Calculated properties

H-passivated Si(110), reaction GeCl4(g) + H* → GeCl3* + HCl(g) (exchange with a surface group; the two bonds swap partners) at a surface Si atom, simulation cell of area 1.25 nm² / transition-state theory on r2SCAN+rVV10 (remark: not checked against measurements) / log_10 k(800 °C) for barrier crossing by the adsorbed reactant (k in s⁻¹): 2.4
H-covered pseudomorphic Si0.5Ge0.5(001)-2×1 with the in-plane lattice of Si, film strain −2.0%, reaction H* + H* → H2(g) (recombinative desorption) at neighbouring atoms of two dimers in one row (Si-H and Ge-H), surface supercell of 2.36 nm² / transition-state theory on HSE06-D3(BJ)//r2SCAN+rVV10 (remark: r2SCAN+rVV10 missed its lab check on barriers; one random arrangement of the alloy) / log k (base 10, s⁻¹), 400 °C: -0.8 / log k (base 10, s⁻¹), 600 °C: 2.7 / log k (base 10, s⁻¹), 800 °C: 4.9 / log k (base 10, s⁻¹), 1000 °C: 6.4
single-silanol-terminated (101) surface of α-cristobalite SiO2 with a hydroxyl density of 4.9 nm⁻², etch step (*CH2)(*O)2SiF + HF(g) + H2O(g) → (*CH2)(*O)SiF2 + *OH + H2O(g) (HF breaking the Si-O back bond, with H2O as the proton's relay; CH2 in place of one of the site's O neighbours), in-plane cell area of 1.63 nm² / transition-state theory on HSE06-D3(BJ)//r2SCAN+rVV10 with a ωB97M-V cluster correction (remark: r2SCAN+rVV10 missed its lab check on barriers; the products lie above the transition state) / log10 of the forward rate constant (s⁻¹) at 25 °C, starting from the adsorbed reactant: -13.8 / log10 of the forward rate constant (s⁻¹) at 250 °C, starting from the adsorbed reactant: -3.2 / log10 of the forward rate constant (s⁻¹) at 600 °C, starting from the adsorbed reactant: 2.3
Ge(100)-(2×1):H with one H per dimer atom, etch step (*Ge)2(*GeH)GeF + HF(g) + HF(g) → (*Ge)2GeF2 + *GeH2 + HF(g) (HF breaking the Ge-Ge dimer bond, with a second HF as the proton's relay), in-plane cell area of 1.28 nm² / transition-state theory on RPBE//r2SCAN+rVV10 (remark: r2SCAN+rVV10 missed its lab check on barriers; a higher saddle may lie on the way) / log10 of the forward rate constant (s⁻¹) at 25 °C, starting from the adsorbed reactant: -14.2 / log10 of the forward rate constant (s⁻¹) at 250 °C, starting from the adsorbed reactant: -2.8 / log10 of the forward rate constant (s⁻¹) at 600 °C, starting from the adsorbed reactant: 3.3
otherwise hydrogen-covered Si0.75Ge0.25(001)-(2×1) surface, epitaxially strained to the Si lattice parameter (−1.0%), reaction Cl* + H* → HCl(g) (recombinative desorption) at the two atoms of one dimer (Si-Cl and Si-H), surface supercell of 2.36 nm² / transition-state theory on r2SCAN+rVV10 (remark: this method missed its lab check on barriers; one random arrangement of the alloy; the products lie above the transition state; the saddle may be that of another motion) / log k (base 10, s⁻¹), 400 °C: -6.3 / log k (base 10, s⁻¹), 600 °C: -1.4 / log k (base 10, s⁻¹), 800 °C: 1.7 / log k (base 10, s⁻¹), 1000 °C: 3.7
hydroxylated wurtzite ZnO(0001) surface with a bridging OH density of 5.6 nm⁻², reaction O-ZnEt* + N2O → O-Zn(OEt)* + N2 (oxidant's insertion; following O-H* + ZnEt2 → O-ZnEt* + C2H6; the grafted Zn is bonded to one O and one OH of the surface), surface supercell of 1.08 nm² / transition-state theory on rev-vdW-DF2//r2SCAN+rVV10 (remark: not checked against measurements; a structure isn't fully relaxed; the polar slab has an unscreened field) / base-10 logarithm of the rate constant (s⁻¹) at 300 °C, with the adsorbed state as the initial state: 0.6 / base-10 logarithm of the rate constant (s⁻¹) at 400 °C, with the adsorbed state as the initial state: 2.4
hydroxylated bixbyite In2O3(111) surface with a bridging OH density of 3.4 nm⁻², reaction O-H* + HfCl4 → O-HfCl3* + HCl (first ligand exchange), surface supercell of 1.78 nm² / transition-state theory on RPBE//r2SCAN+rVV10 (remark: r2SCAN+rVV10 missed its lab check on barriers; the products lie above the transition state; the saddle may be that of another motion) / base-10 logarithm of the rate constant (s⁻¹) at 100 °C, with the adsorbed state as the initial state: -0.6 / base-10 logarithm of the rate constant (s⁻¹) at 200 °C, with the adsorbed state as the initial state: 2.4 / base-10 logarithm of the rate constant (s⁻¹) at 300 °C, with the adsorbed state as the initial state: 4.4 / base-10 logarithm of the rate constant (s⁻¹) at 400 °C, with the adsorbed state as the initial state: 5.8
otherwise clean (110)-oriented InP surface, reaction C2H5* → H* + C2H4(g) (β-hydride elimination; the group's β H atom goes to a surface P atom that is bonded to its site) at two bonded surface atoms (In-C2H5 and bare P), surface supercell of 1.47 nm² / transition-state theory on r2SCAN+rVV10 (remark: not checked against measurements; the reference surface relaxed to a lower form) / log k (base 10, s⁻¹), 400 °C: 5.9 / log k (base 10, s⁻¹), 550 °C: 7.2 / log k (base 10, s⁻¹), 700 °C: 8.0
β-Si3N4(0001) with 6.0 F and 6.0 NH per nm², etch step (*N)2SiF2 + HF(g) → (*N)SiF3 + *NH (HF breaking the Si-N back bond; once the site has reacted with 1 HF; the site also has a dative bond to *NH2), 1.50 nm² cell / transition-state theory on r2SCAN+rVV10 (remark: this method missed its lab check on barriers; a lower adsorbed state, with the proton already passed, may exist) / log10 of the forward rate constant (s⁻¹) at 25 °C, starting from the adsorbed reactant: -3.0 / log10 of the forward rate constant (s⁻¹) at 250 °C, starting from the adsorbed reactant: 3.4 / log10 of the forward rate constant (s⁻¹) at 600 °C, starting from the adsorbed reactant: 6.7
bare TiN(100) facet, reaction Si2Cl6 → SiCl3* + SiCl3* (dissociative adsorption; SiCl3 = trichlorosilyl), surface supercell of 1.16 nm² / transition-state theory on r2SCAN+rVV10 (remark: this method missed its lab check on barriers) / base-10 logarithm of the rate constant (s⁻¹) at 100 °C, with the adsorbed state as the initial state: 4.4 / base-10 logarithm of the rate constant (s⁻¹) at 200 °C, with the adsorbed state as the initial state: 6.2 / base-10 logarithm of the rate constant (s⁻¹) at 300 °C, with the adsorbed state as the initial state: 7.4 / base-10 logarithm of the rate constant (s⁻¹) at 400 °C, with the adsorbed state as the initial state: 8.2
Re(0001) + 1.0 F nm⁻² (terrace), etch step *ReO3 + *F → ReO3F(g) (the Re is an adatom, and takes F from the terrace), cell area 1.05 nm² / transition-state theory on r2SCAN+rVV10 (remark: not checked against measurements; the products lie above the transition state) / base-10 logarithm of the rate constant over the barrier, in s⁻¹, at 25 °C: -3.7 / base-10 logarithm of the rate constant over the barrier, in s⁻¹, at 250 °C: 3.5 / base-10 logarithm of the rate constant over the barrier, in s⁻¹, at 600 °C: 7.3
β-Ga2O3(010), bare, reaction HfCl4 → HfCl3* + Cl* (dissociative adsorption), surface supercell of 1.37 nm² / transition-state theory on ωB97M-V//r2SCAN+rVV10 (remark: r2SCAN+rVV10 missed its lab check on barriers) / base-10 logarithm of the rate constant (s⁻¹) at 100 °C, with the adsorbed state as the initial state: 10.0 / base-10 logarithm of the rate constant (s⁻¹) at 200 °C, with the adsorbed state as the initial state: 10.6 / base-10 logarithm of the rate constant (s⁻¹) at 300 °C, with the adsorbed state as the initial state: 10.9 / base-10 logarithm of the rate constant (s⁻¹) at 400 °C, with the adsorbed state as the initial state: 11.1
clean GaAs(110) surface, reaction Al(CH3)3(g) → Al(CH3)2* + CH3* (dissociative adsorption; Al(CH3)2 goes to the As atom and CH3 to the Ga atom) at two bonded surface atoms (bare Ga and bare As), surface supercell of 1.35 nm² / transition-state theory on HSE06-D3(BJ)//r2SCAN+rVV10 (remark: r2SCAN+rVV10 missed its lab check on barriers) / base-10 logarithm of the rate constant (s⁻¹) at 400 °C, with the adsorbed state as the initial state: 10.8 / base-10 logarithm of the rate constant (s⁻¹) at 550 °C, with the adsorbed state as the initial state: 11.2 / base-10 logarithm of the rate constant (s⁻¹) at 700 °C, with the adsorbed state as the initial state: 11.4
clean AlN(10-10), reaction Ge (adatom) + Al (top layer) → Ge (top layer) + Al (adatom) (an adatom's exchange into the top layer), 1.23 nm² cell / transition-state theory on RPBE//r2SCAN+rVV10 (remark: not checked against measurements) / log k (base 10, s⁻¹), 1100 °C: 4.6 / log k (base 10, s⁻¹), 1350 °C: 5.8 / log k (base 10, s⁻¹), 1600 °C: 6.8
clean Si(001)-(2×1) with one As atom in the nearest equivalent top-layer site not bonded to the reaction site, reaction PH3(g) → PH2* + H* (dissociative adsorption) at the two atoms of one dimer (bare Si and bare Si), surface supercell of 2.36 nm² / transition-state theory on r2SCAN+rVV10 (remark: this method missed its lab check on barriers; the adsorbed state is at another site) / base-10 logarithm of the rate constant (s⁻¹) at 400 °C, with the adsorbed state as the initial state: 7.3 / base-10 logarithm of the rate constant (s⁻¹) at 600 °C, with the adsorbed state as the initial state: 8.5 / base-10 logarithm of the rate constant (s⁻¹) at 800 °C, with the adsorbed state as the initial state: 9.3 / base-10 logarithm of the rate constant (s⁻¹) at 1000 °C, with the adsorbed state as the initial state: 9.8
hydrogen-covered silicon (001)-2×1 surface with a single carbon atom in the nearest like top-layer site without a bond to the reaction site, reaction H* + H* → H2(g) (recombinative desorption) at the two atoms of one dimer (Si-H and Si-H), surface supercell of 2.36 nm² / transition-state theory on HSE06-D3(BJ)//r2SCAN+rVV10 with a CCSD(T) cluster correction (remark: r2SCAN+rVV10 missed its lab check on barriers) / log k (base 10, s⁻¹), 400 °C: -7.4 / log k (base 10, s⁻¹), 600 °C: -2.6 / log k (base 10, s⁻¹), 800 °C: 0.4 / log k (base 10, s⁻¹), 1000 °C: 2.5
amorphous Al2O3 with a surface F coverage of 7.2 nm⁻², etch step *AlF + HF(g) → *AlF-F + H (on 1 O) (HF splitting its H-F bond), at a site with one Al that starts bonded to F at 1.78, O at 1.80, O at 1.88, O at 1.88 and O at 1.88 Å, 1.11 nm² cell / transition-state theory on HSE06-D3(BJ)//r2SCAN+rVV10 (remark: not checked against measurements; a lower path may exist; a surface atom is also pulled from its site; one patch of a glass that a learned potential made; one site of one small amorphous model; the surface is metastable, as it has a lower form) / log10 of the forward rate constant (s⁻¹) at 25 °C, starting from the adsorbed reactant: 6.2 / log10 of the forward rate constant (s⁻¹) at 250 °C, starting from the adsorbed reactant: 9.2 / log10 of the forward rate constant (s⁻¹) at 600 °C, starting from the adsorbed reactant: 10.8
clean GaN(11-20) surface, reaction Si (adatom) + Ga (top layer) → Si (top layer) + Ga (adatom) (an adatom's exchange into the top layer), surface supercell of 1.14 nm² / transition-state theory on HSE06-D3(BJ)//r2SCAN+rVV10 (remark: not checked against measurements; its electronic state is in doubt) / log k (base 10, s⁻¹), 700 °C: 8.3 / log k (base 10, s⁻¹), 900 °C: 9.1 / log k (base 10, s⁻¹), 1100 °C: 9.6
otherwise clean Ge(001)-2×1, reaction SiH2* → SiH* + H* (decomposition of an adsorbed fragment; the group's H moves to a surface Ge atom that is bonded to its site) bridging neighbouring atoms of two dimers in one row (Ge and Sn), 2.56 nm² cell / transition-state theory on RPBE//r2SCAN+rVV10 (remark: r2SCAN+rVV10 missed its lab check on barriers; the surface rearranged as it relaxed) / log10 k (s⁻¹) for barrier crossing from the initial state of the path, 300 °C: 6.1 / log10 k (s⁻¹) for barrier crossing from the initial state of the path, 400 °C: 7.1 / log10 k (s⁻¹) for barrier crossing from the initial state of the path, 500 °C: 7.9
bare Ru(0001), reaction WF5* → WF4* + F* (further dissociation; following WF6 → WF5* + F*; the grafted W is bonded to three Ru of the surface), 1.01 nm² cell / transition-state theory on r2SCAN+rVV10 (remark: not checked against measurements) / log k (base 10, s⁻¹), 100 °C: 10.1 / log k (base 10, s⁻¹), 200 °C: 10.7 / log k (base 10, s⁻¹), 300 °C: 11.2 / log k (base 10, s⁻¹), 400 °C: 11.5
H-covered pseudomorphic Si0.25Ge0.75(001)-2×1 with the in-plane lattice of Si, film strain −3.0%, reaction H* + H* → H2(g) (recombinative desorption) at the two atoms of one dimer (Si-H and Si-H), surface supercell of 2.36 nm² / transition-state theory on HSE06-D3(BJ)//r2SCAN+rVV10 (remark: r2SCAN+rVV10 missed its lab check on barriers; one random arrangement of the alloy) / log k (base 10, s⁻¹), 300 °C: -9.1 / log k (base 10, s⁻¹), 400 °C: -5.7 / log k (base 10, s⁻¹), 500 °C: -3.2
Au(111) + 5.2 Cl nm⁻² (terrace), etch step *AuCl + *Cl → AuCl2(g) (the Au is an adatom, and takes Cl from the terrace), cell area 1.16 nm² / transition-state theory on rev-vdW-DF2//r2SCAN+rVV10 (remark: not checked against measurements; the products lie above the transition state) / base-10 logarithm of the rate constant over the barrier, in s⁻¹, at 25 °C: 8.8 / base-10 logarithm of the rate constant over the barrier, in s⁻¹, at 250 °C: 10.4 / base-10 logarithm of the rate constant over the barrier, in s⁻¹, at 600 °C: 11.2
W(110) + 0.9 O nm⁻² (terrace), etch step *W + *O → WO(g) (the W is an adatom, and takes O from the terrace), cell area 1.13 nm² / transition-state theory on r2SCAN+rVV10 (remark: not checked against measurements; a higher saddle may lie on the way; the products lie above the transition state) / base-10 logarithm of the rate constant over the barrier, in s⁻¹, at 25 °C: -10.5 / base-10 logarithm of the rate constant over the barrier, in s⁻¹, at 250 °C: -0.6 / base-10 logarithm of the rate constant over the barrier, in s⁻¹, at 600 °C: 4.7
clean InP(110), reaction Be (adatom) + In (top layer) → Be (top layer) + In (adatom) (an adatom's exchange into the top layer), 1.47 nm² cell / transition-state theory on rev-vdW-DF2//r2SCAN+rVV10 (remark: not checked against measurements) / log k (base 10, s⁻¹), 400 °C: 10.7 / log k (base 10, s⁻¹), 550 °C: 11.1 / log k (base 10, s⁻¹), 700 °C: 11.4
Si(001)-(2×1):H with a single P atom directly beneath the reaction site, reaction Si3H8(g) + H* → SiH3* + Si2H6(g) (exchange with a surface group; the molecule's Si atom gives one of its own H atoms to the leaving group, and takes the surface's) at a surface Si atom, surface supercell of 2.36 nm² / transition-state theory on rev-vdW-DF2//r2SCAN+rVV10 (remark: not checked against measurements; its electronic state is in doubt; other bonds change too) / base-10 logarithm of the rate constant (s⁻¹) at 800 °C, with the adsorbed state as the initial state: 7.1 / base-10 logarithm of the rate constant (s⁻¹) at 1000 °C, with the adsorbed state as the initial state: 8.2
bare rutile SnO2(110), reaction HfCl4 → HfCl3* + Cl* (dissociative adsorption), surface supercell of 1.29 nm² / transition-state theory on HSE06-D3(BJ)//r2SCAN+rVV10 (remark: r2SCAN+rVV10 missed its lab check on barriers; sensitive to the slab's thickness; the saddle may be that of another motion) / base-10 logarithm of the rate constant (s⁻¹) at 100 °C, with the adsorbed state as the initial state: 6.6 / base-10 logarithm of the rate constant (s⁻¹) at 200 °C, with the adsorbed state as the initial state: 8.0 / base-10 logarithm of the rate constant (s⁻¹) at 300 °C, with the adsorbed state as the initial state: 9.0 / base-10 logarithm of the rate constant (s⁻¹) at 400 °C, with the adsorbed state as the initial state: 9.6
Rh(111) clean surface, reaction Cl* + H* → HCl (ligand's removal by adsorbed hydrogen; following HCl → Cl* + H*), surface supercell of 0.99 nm² / transition-state theory on RPBE//r2SCAN+rVV10 (remark: not checked against measurements; its electronic state is in doubt; r2SCAN+rVV10's magnetism here may be an artefact; the products lie above the transition state) / log k (base 10, s⁻¹), 100 °C: -2.9 / log k (base 10, s⁻¹), 200 °C: 0.8 / log k (base 10, s⁻¹), 300 °C: 3.3 / log k (base 10, s⁻¹), 400 °C: 5.0